Simulation summary

DFT-r2SCAN run on Ga6Sr in P4/mmm (remark: doubtful: two programs disagree under PBEsol) finished: c-axis lattice parameter = 7.737 Å
DFT-r2SCAN run on B3P2As in P3m1, (11-20)-oriented surface, 9.8 Å film finished: E_vac − E_VBM = 5.60 eV
HISS run on VCuMgO4 in Cmcm finished: calculated largest eigenvalue gap in the neighborhood of the Fermi level = 3.459 eV, calculated E_LUMO − E_HOMO = 3.459 eV
rev-vdW-DF2 run on TiWMoAl9 in Fmm2 finished: DOS within ~0.4 eV of E_F = 0.363 states/eV per atom
DFT-r2SCAN run on Ga2PdBa2, (001) thin film, about 11 Å thick (on the ordered crystal's own axes), with In for the outermost Ga finished: calculated E_gap = 0.00 eV
WC run on Al3Au8La3 in P-1, neutral Au vacancy defect (site 1 of 4), 28-atom cell finished: DOS within ~0.4 eV of E_F = 0.553 states/eV per atom
DFT-r2SCAN run on Ga4CuIr3Sr2 in P-4m2 finished: DOS within ~0.4 eV of E_F = 0.427 states/eV per atom
r2SCAN+D3(BJ)-ATM run on Al3Ga2In2N7 in Cm, Mg-for-Al substitution (site 3 of 3), 1 in 6 finished: substitutional energy = 3.13 eV
DFT (LDA) run on BiInMg2 in Pmmn, (100)-oriented surface, 10.5 Å film finished: work function = 3.58 eV
DFT-HSE06 run on Ag5Cu4 in P31m, (10-10) surface, 12.4 Å film (remark: doubtful: it includes the strain energy of another functional's geometry) finished: surface energy γ = 0.97 J/m²
DFT-HSE06 run on monoclinic NbLaO4, Mo-for-La substitution, 1 in 4 finished: calculated E_LUMO − E_HOMO = 2.650 eV, net spin magnetic moment per cell = 3 μB
DFT-r2SCAN run on La2Sc3 in R-3m, Zr substituting for Sc (next to 3 La and 9 Sc), 1 in 21 finished: length of lattice vector a = 3.475 Å, c-axis lattice parameter = 41.33 Å, average distance from the impurity site to the 12 nearest atoms = 3.370 Å, lattice volume change on a per-atom basis = -0.400 %
DFT-PBEsol run on Sm2CN2O2 in P-3m1, (11-20) surface, 9.5 Å film finished: average nearest-neighbor distance ⟨d_NN⟩ = 1.794 Å, film thickness t from the outermost nuclear positions = 7.497 Å, shortest nearest-neighbor distance = 1.233 Å
DFT-r2SCAN run on Pd2Si in Fm-3m, (311) surface, 11.9 Å film finished: surface energy γ = 1.57 J/m²
DFT (LDA) run on AlZnNi4Zr2 in P-3m1, (10-10)-oriented surface, 14.1 Å film finished: DOS within ~0.2 eV of E_F = 0.664 states/eV per atom
HSEsol run on Ni7Mo6 in R-3m, (10-11)-oriented surface, 4.0 Å film finished: DOS within ~0.2 eV of E_F = 0.652 states/eV per atom